First-principles data

At the r²SCAN level, Ni6GeSi2(11-21) surface [#189] (NM calculation) shows a γ_surf of 1.8 J m⁻². At the r²SCAN level, Bi14WO24(1-11) surface [#1] shows a γ_surf of 0.2 J m⁻². At the r²SCAN level, Zn4AsS2Cl(102) surface [#82] shows a γ_surf of 0.5 J m⁻². According to r²SCAN, TiTaN2(110) surface [#123] has a γ_surf of 1.3 J m⁻². At the r²SCAN level, FeCo3Sb4(001) surface [#12] shows a γ_surf of 0.8 J m⁻². At the r²SCAN level, MgIrO4(11-1) surface [#14] shows a γ_surf of 1.0 J m⁻². According to r²SCAN, the (113) surface of TaMo5N9 [Cm] has a γ_surf of 2.0 J m⁻². According to r²SCAN+rVV10, RbNaSr3Ir8Si8(001) surface [#107] has a γ_surf of 0.2 J m⁻². According to r²SCAN+rVV10, Cs2AuF(101) surface [#62] has a γ_surf of 0.2 J m⁻². According to r²SCAN, Na2Zr7N10(40-1) surface [#12] has a γ_surf of 1.2 J m⁻². At the r²SCAN level, Th2O2Se(10-13) surface [#164] shows a γ_surf of 0.8 J m⁻². According to r²SCAN+D4, Nb2S(20-21) surface [#194] has a γ_surf of 1.7 J m⁻². According to r²SCAN+rVV10, the (100) surface of BaCuSi [P213] has a γ_surf of 0.9 J m⁻². According to r²SCAN, the (331) surface of MgAuAl [F-43m] has a γ_surf of 1.0 J m⁻². At the GGA-PBEsol level, MgPd5Te(100) surface [#123] shows a γ_surf of 1.4 J m⁻². At the r²SCAN+rVV10 level, Ca2TeSe(102) surface [#59] shows a γ_surf of 0.5 J m⁻². At the r²SCAN level, TiPt8(411) surface [#139] shows a γ_surf of 2.0 J m⁻². At the r²SCAN+rVV10 level, Bi4Te3Se3(0001) surface [#160] shows a γ_surf of 0.2 J m⁻². According to r²SCAN+rVV10, K4SnSe4(211) surface [#218] has a γ_surf of 0.4 J m⁻². According to r²SCAN+rVV10, As4Se3S3(201) surface [#8] has a γ_surf of 0.2 J m⁻². According to r²SCAN+rVV10, GeSi4C5(10-11) surface [#186] (remark: may be polar) has a γ_surf of 3.1 J m⁻². At the r²SCAN+rVV10 level, Li3BiZn2O6(113) surface [#70] shows a γ_surf of 1.1 J m⁻². At the r²SCAN+rVV10 level, Sm3Sc(HO2)(SeO4)4(OH)3·4H2O(001) surface [#1] shows a γ_surf of 0.3 J m⁻². According to r²SCAN, zinc titanium nitride(01-12) surface [#156] has a γ_surf of 1.4 J m⁻². According to r²SCAN, the (101) surface of Pd7PtIn2Al2 [Pm] has a γ_surf of 1.5 J m⁻². At the r²SCAN level, LiTi2TaN4(001) surface [#51] shows a γ_surf of 1.3 J m⁻². At the r²SCAN level, NdTmO2Te(110) surface [#107] shows a γ_surf of 1.3 J m⁻². At the r²SCAN level, LaYCoAlO6(012) surface [#7] (NM calculation) (remark: may be polar) shows a γ_surf of 1.8 J m⁻². According to r²SCAN, WMo2Al8(112) surface [#12] has a γ_surf of 1.9 J m⁻². According to r²SCAN+rVV10, the (100) surface of Bi2O2(C4O4) [C2/m] has a γ_surf of 0.2 J m⁻². According to r²SCAN, Ca17CuMo6O35F(1-12) surface [#1] has a γ_surf of 1.0 J m⁻². At the r²SCAN level, the (10-1) surface of Tl2SiO5 [C2/c] shows a γ_surf of 0.7 J m⁻².